Formula  Space group  System  Functional  Remark  Result
CaCu5-type SrCu₅  P6/mmm  neutral Sr monovacancy, Sr-rich limit  DFT-r2SCAN  -  formation energy without structural relaxation 2.64 eV; Δμ_tot 0.0 μ_B
barium lanthanum boride Ba₂LaB₁₈  P4/mmm  (100) surface plane, 3 B termination above 12 B  DFT-r2SCAN  -  E_vac − EF 3.47 eV
SrCa₂Pd₂Pt₇ intermetallic  R3̄m  neutral Pd monovacancy, Pd-rich limit  DFT-r2SCAN  -  formation energy without structural relaxation 0.99 eV; Δμ_tot 0.0 μ_B
W₆Fe₇ mu phase(0001) slab  -  3 Fe termination above W and, on the other side, W termination above Fe  DFT-r2SCAN  -  averaged surface energy E_surf 3.10 J m⁻²; average of the principal surface stresses (mean of both faces, tension positive) 1.3 N/m
chalcopyrite silver gallium selenide  -  native Ga interstitial, at the chemical potential limit most favorable to the defect  r2SCAN+rVV10 with HSE06 band edges  further charges may be stable  formation energy for EF in the middle of the band gap 2.38 eV
As1 P1 Si1 Zn1  I2₁2₁2₁  H in an interstitial position, at the chemical potential limit most favorable to the defect  r2SCAN with HSE06 band edges  -  defect formation energy ΔHD,q (q = +1, EF = EV) 0.80 eV; defect formation energy ΔHD,q (q = -1, EF = EV) 2.99 eV
Na3 Se4 Si1  P2₁/c  substitutional P impurity at the Se site, reduced coordinates (0.48, 0.15, 0.22), position 4e  r2SCAN+rVV10 with HSE06 band edges  -  ZPL (h⁺ capture at q = -1) 1.52 eV; Franck–Condon shift for hole capture at charge -1 0.52 eV; mean phonon energy of the q → q + 1 hole-capture transition with q = -1 33 meV; Huang–Rhys factor (lower bound) for hole capture in the -1 charge state 15.7; ΔEb (classical, nonradiative hole capture, q = -1) 0.47 eV; PL peak position for radiative hole capture by the -1 charge state 0.99 eV
HZO  P4̄m2  native Zr interstitial  DFT-HSE06  further charges may be stable  E(3+/4+) - E_VBM 3.40 eV; E_CBM - E(3+/4+) 2.56 eV; E(2+/3+) - E_VBM 3.42 eV; E_CBM - E(2+/3+) 2.54 eV; E(+/2+) - E_VBM 4.38 eV; E_CBM - E(+/2+) 1.58 eV
Br1 Fe1 H1 O1  C2/m  -  r2SCAN+U+rVV10  -  volume 14.7 Å³/atom
indium phosphide  -  migration of the Mg interstitial, 2+ charge state  CCSD(T) embedded in RPA+  The region's orbitals weren't clearly set apart from the rest in both structures, so the two regions may not be alike  barrier to long-range migration in 3D 0.98 eV
bixbyite indium oxide  -  migration of the Mn interstitial, 3+ charge state, unpaired electrons: 4  RPA+ on r2SCAN's orbitals  r2SCAN's barrier changed by +0.40 eV from the smaller supercell to the larger, so it may not be converged in the cell's size; this method missed its lab check  barrier to long-range migration in 3D 0.82 eV
silicon  -  defect pair of N in an interstitial position and a substitutional C impurity  DFT-HSE06  shallow levels aren't counted  q_max (most positive stable charge) 1 e; min. stable charge state -1 e